{"compound": "reaction Ir(EtCp)(chd)* → Ir(chd)* + (EtCp)* on Ir(211)", "system": "chd: 1,3-cyclohexadiene", "method": "optB88-vdW//rev-vdW-DF2", "remark": "this method puts whole depositions too far uphill", "reaction energy with each species adsorbed separately [eV]": -1.41}
{"compound": "AlEt3 adsorbed on TiN(111), with a full layer of NH in the places of the next N", "system": "undissociated, 1.08 molecules/nm²", "method": "r2SCAN+rVV10", "remark": "an idealized termination", "shortest bond from adsorbate Al to surface N [Å]": 2.04, "maximum adsorption-induced Al–C bond length change [Å]": 0.058}
{"compound": "interstitial H in amorphous In-Ga-Sn-Zn oxide (In:Ga:Sn:Zn = 2:1:1:2)", "system": "charge -1, with H bonded to Zn at 1.63 Å, Zn at 1.79 Å, and 2.49 Å from the nearest O", "method": "r²SCAN", "remark": "a learned potential made the glass; this method's wavenumbers just missed their lab check", "harmonic ν_max of H [cm^-1]": 1545, "net charge on H by Bader partitioning [e]": -0.44}
{"compound": "InAs (F-43m) with Se on 3.7% of the As sites (6.6×10²⁰ cm⁻³)", "system": "periodic array of neutral dopants, at the undoped r2SCAN+rVV10 lattice, no spin-orbit coupling", "method": "LAK on r2SCAN geometries", "remark": "not checked against measurements", "free-electron density normalized to the dopant density (n/N_dop)": 1}
{"compound": "ruthenium", "space_group": "P63/mmc", "system": "Ru-site Os at the energy barrier top for 1/3[1-100] shear on (0001)", "method": "r²SCAN", "osmium Bader net charge at the nearest site to the fault plane [e]": -0.14, "nearest-neighbor distance of Os on the site nearest the fault plane [Å]": 2.622, "Bader charge of Os far from the fault [e]": -0.11, "shortest interatomic distance to Os at a site far from the fault [Å]": 2.636, "relaxation volume Ω_rel in the bulk-like region distant from the fault [Å³]": 0.5}
{"compound": "carbon", "space_group": "Fd-3m", "system": "vanadium at a substitutional site, most stable geometry for each charge state", "method": "DD-r2SCAN", "charge-state +1 relaxation volume, Fermi level pinned to the valence band edge [Å³]": 9.6, "relaxation volume ΔV_rel of the +1 charge state, Fermi energy at the conduction band edge [Å³]": 10.4, "strain derivative of the defect formation energy, dE_f/dε, for biaxial tension in the (001) plane, q = +1, E_F at the VBM [meV/%]": -501, "strain derivative of the defect formation energy for uniaxial stress along [110] (tensile strain positive), charge state +1, E_F at the VBM, minimum over defect orientations [meV/%]": -345, "formation energy change per unit tensile strain under [110] uniaxial stress, highest value over orientations, q = +1, E_F at the valence band maximum [meV/%]": -151}
{"compound": "nickel disilicide", "space_group": "Fm-3m", "system": "free-standing (100) nanofilm (thickness 2.87 nm), atomic layers: 21, termination: Si on both faces", "method": "RPBE on rescaled r2SCAN geometries", "remark": "not checked against measurements", "per-atom excess energy E_exc vs. bulk (0 K, extra atoms vs. diamond Si) [eV/atom]": 0.078, "0 K surface excess energy per nominal area with a diamond-cubic silicon reservoir for off-stoichiometric atoms [J m-2]": 1.33}
{"compound": "gas-phase reaction MoCl4 + NH3 → MoCl3(NH2) + HCl", "method": "transition-state theory on r2SCAN-D4//PBE0-D3(BJ)", "remark": "not checked against measurements; the saddle lies below the separated products; the barrier from the reactants' complex may be much higher", "log10 k_eff (s⁻¹) per molecule at 100 Pa co-reactant pressure and 200 °C": -2.4, "log10 k_eff (s⁻¹) per molecule at 100 Pa co-reactant pressure and 300 °C": -1.3, "log10 k_eff (s⁻¹) per molecule at 100 Pa co-reactant pressure and 400 °C": -0.6}
{"compound": "amorphous 2:1:1 indium-gallium-zinc oxide", "system": "In atom (neighbours O at 2.10, 2.14, 2.17, 2.25, 2.25 and 2.33 Å; nearest metal Ga at 3.07 Å; 4.38 Å from the defect) at an O vacancy (charge +1; the missing O was bonded to 3 In and 1 Zn; nearest metals In at 1.4 Å, In at 2.5 Å, In at 2.6 Å, Zn at 2.6 Å and Zn at 3.6 Å)", "method": "LAK on r2SCAN geometries", "remark": "a learned potential made the glass; it may ionize in a larger cell; this form is never the stable one in HSE06", "N_s↑ − N_s↓ in the atom's PAW sphere [electrons]": 0.006, "n_p↑ − n_p↓ within the atomic PAW sphere [electrons]": 0.002, "d-orbital spin population in the atom's PAW sphere [electrons]": 0.000}
{"compound": "amorphous TiO2 film surface with an areal OH density of 4.1/nm²", "system": "reaction Ru(EtCp)(NC4H4) → RuC11H13N(H)* (in which the surface's O-H bond parts, with what it took from the surface in brackets; Ru(EtCp)(NC4H4) = (ethylcyclopentadienyl)(pyrrolyl)ruthenium), cell footprint 1.46 nm², gas pressure set to 10 Pa", "method": "transition-state theory on rev-vdW-DF2//r2SCAN+rVV10", "remark": "this method missed its lab check on sticking probabilities; no saddle was found; one patch of a glass that a learned potential made; the product can fall back, so it assumes a further step that takes 1 s", "log10 of the net turnover frequency in s⁻¹ at 150 °C, neglecting competing reactions": 1.2, "log10 of the net turnover frequency in s⁻¹ at 250 °C, neglecting competing reactions": -0.1, "log10 of the net turnover frequency in s⁻¹ at 350 °C, neglecting competing reactions": -2.5, "log10 of the net turnover frequency in s⁻¹ at 450 °C, neglecting competing reactions": -4.2}
{"compound": "gaseous Sn(SiH3)", "system": "name: (silyl)tin", "method": "ωB97M-V without VV10//ωB97X-D3(BJ)", "dipole moment [D]": 0.93}
{"compound": "hydroxylated wurtzite ZnO(0001), with 5.6 bridging OH per nm²", "system": "surface Zn atom (bonded to 4 O; 1.3 Å below the adsorbate-free surface's top heavy atom; one of 2 alike) beside reacted HBr (split into Br (on Zn) and H (on O)), coverage 0.92 per nm²", "method": "r2SCAN ΔSCF on r2SCAN+rVV10 geometries", "remark": "its lab check passed, but had no case like this; the slab has an unscreened polarization field; other products may be lower", "final-state contribution to the Zn 2p3/2 core-level shift relative to the substrate peak [eV]": 0.20}
{"compound": "wurtzite GaN co-doped with Ca (25% of cation sites) and Sn (25% of cation sites)", "system": "fully relaxed, single Ga24Ca12Sn12N48 SQS", "method": "r²SCAN", "remark": "not checked against measurements; the gap is narrow, which makes responses unsure", "c-axis longitudinal acoustic velocity with piezoelectric stiffening [km s⁻¹]": 6.48}
{"compound": "hydroxylated monoclinic HfO2(-111), with 2.3 terminal OH and 2.3 bridging OH per nm²", "system": "Cl atom (bonded to Ti, and to Hf of the surface; one of 2 alike) of intact adsorbed TiCl4, coverage 0.76 per nm²", "method": "r2SCAN ΔSCF on r2SCAN+rVV10 geometries", "remark": "its lab check passed, but had no case like this; a bond of the surface opens", "chlorine 2p3/2 ionisation energy referred to the adsorbate-free surface's vacuum level after calibration against a single measured line [eV]": 203.88}
{"compound": "unsupported (100) nanosheet comprising 8 cationic layers of orthorhombic Pca21-ZrO2", "system": "bulk P along [001], H2O surface density of 2 per 26 Å² on each of the two faces", "method": "r2SCAN+rVV10", "remark": "not checked against measurements; sensitive to the arrangement of H", "absolute electrostatic potential energy difference between the vacuum regions on either side of the slab [eV]": 0.00, "ionisation energy change ΔIE from the bare film (bulk band-edge reference, two-face average) [eV]": -1.49}
{"compound": "monolayer MoS2 with an adsorbed Fe_2 cluster", "system": "unreacted with the surface", "method": "HSE06+D3(BJ)//r2SCAN+rVV10", "remark": "the same calculation in r2SCAN+rVV10 missed its lab check; rests on an intact structure that is metastable against reacting with the surface", "energy of the heaped or upright form less the flat-lying form [eV]": 0.21}
{"compound": "wurtzite CoO(0001) with 5.7 bridging OH per nm² (a model of cobalt's native oxide)", "system": "reaction [C5H7O2]* + Hf(NMe2)4 → NMe2* + [C5H7O2]Hf(NMe2)3* (Hf(NMe2)4 = tetrakis(dimethylamido)hafnium) at a full inhibitor layer of acetylacetone (enol) (bound by Hacac + OH* → C5H7O2* + H2O; 2.8 per nm²), 1.40 nm² cell, gas at 10 Pa", "method": "transition-state theory on rev-vdW-DF2//r2SCAN+rVV10", "remark": "not checked against measurements; a higher saddle may lie on the way; a surface atom is drawn up, over an unknown barrier; an unconfirmed saddle; other bonds change too; this method nearly closes the oxide's gap; with estimated vibrations", "log10 of the net turnover frequency in s⁻¹ at 150 °C, neglecting competing reactions": -39.2, "log10 of the net turnover frequency in s⁻¹ at 250 °C, neglecting competing reactions": -32.8, "log10 of the net turnover frequency in s⁻¹ at 350 °C, neglecting competing reactions": -28.4}
{"compound": "gas-phase reaction Mo((CH3)3CN)2(N(CH3)2)2 → Mo((CH3)3CN)2(CH3NCH2) + HN(CH3)2", "method": "r2SCAN-D4//PBE0-D3(BJ)", "remark": "the same calculation in ωB97M-V missed its lab check on main-group barriers; the saddle lies below the separated products", "activation enthalpy ΔH‡ at 298 K, one step [kJ/mol]": 157.1}
{"compound": "bare Cu(111)", "system": "tricarbonyl(trimethylenemethane)ruthenium adsorbed on a full inhibitor layer of pyridine (bound by pyridine → C5H4N* + ½ H2; 4.7 per nm²), 1.48 nm² cell", "method": "transition-state theory on r2SCAN+rVV10", "remark": "not checked against measurements; with estimated vibrations", "decadic logarithm of the molecular desorption rate constant in s⁻¹ at 150 °C": 12.9}
{"compound": "Si3H8 adsorbed on the Br-precovered Si-terminated C54-TiSi2(111) surface (8.8 Br/nm²)", "system": "surface cell area 1.36 nm²", "method": "rev-vdW-DF2", "remark": "the surface itself rearranges; the layer rearranges into a lower form than its reference; it may split as it lands; the search may have missed a lower arrangement of the layer; may include a further rebuilding of the surface; the layer is metastable", "net Bader charge of the adsorbate [e]": 0.00, "ΔΦ_ads [eV]": 0.01, "top harmonic vibrational frequency of the adsorbed species [cm^-1]": 2161}
{"compound": "amorphous In-Ga-Zn oxide (In:Ga:Zn = 5:1:6)", "system": "Zn atom (neighbours O at 1.87, 1.97 and 2.03 Å; H at 1.63 Å; nearest metal Zn at 2.60 Å; 1.63 Å from the defect) at an O vacancy holding one H (charge -1; as H on metal; the missing O was bonded to 2 In and 2 Zn; nearest metals Zn at 2.0 Å, Zn at 2.1 Å, In at 2.1 Å, In at 2.3 Å and In at 3.7 Å)", "method": "r2SCAN ΔSCF", "remark": "not checked against measurements; a learned potential made the glass; metals trap two of the electrons, and in HSE06 such forms are almost never as stable as charge +1; includes a lasting rearrangement of the glass; without the cell's charged background, about 0.2 eV higher per unit of positive charge", "zinc 2p core-level binding energy minus its mean value in the film without defects [eV]": 0.16}
{"compound": "A-type lanthanum oxide", "system": "hydrogen interstitial next to an oxygen interstitial, charge 0, spin 1/2, about Cs symmetry, nucleus: La with 7 O at 2.32 to 2.68 Å, 2.32 Å from the atom with the most spin", "method": "HSE06", "remark": "this charge is never the stable one", "Voronoi atomic spin population ρ [electrons]": 0.026, "N_s↑ − N_s↓ in the atom's PAW sphere [electrons]": 0.003, "N_p↑ − N_p↓ in the atom's PAW sphere [electrons]": 0.008, "d-orbital spin population in the atom's PAW sphere [electrons]": 0.012, "f-orbital spin population in the atom's PAW sphere [electrons]": 0.004}
{"compound": "gas-phase reaction MoO2Br2 + H2 → MoO2HBr + HBr", "method": "ωB97M-V//PBE0-D3(BJ)", "remark": "not checked against measurements", "one-step activation enthalpy at 298 K relative to the separated reactants [kJ/mol]": 148.9, "Δ‡G (one step, 298 K, 1 bar, from separated reactants) [kJ/mol]": 181, "Δ‡G (one step, 500 K, 1 bar, from separated reactants) [kJ/mol]": 205, "Δ‡G (one step, 700 K, 1 bar, from separated reactants) [kJ/mol]": 229}
{"compound": "amorphous Ga-Zn oxide (Ga:Zn = 1:2)", "system": "O atom (bonded to 4 Zn; 3.33 Å from the defect) at an O vacancy holding one H (charge -1; as H on metal; the missing O was bonded to 4 Zn; nearest metals Zn at 1.6 Å, Zn at 1.8 Å, Zn at 1.9 Å, Zn at 2.1 Å and Zn at 2.9 Å)", "method": "r²SCAN", "remark": "such values missed their lab check; a learned potential made the glass; it may ionize in a larger cell; metals trap two of the electrons, and in HSE06 such forms are almost never as stable as charge +1", "electric quadrupole coupling constant C_Q of the O-17 nucleus [MHz]": 1.79, "quadrupolar asymmetry parameter η_Q": 0.20}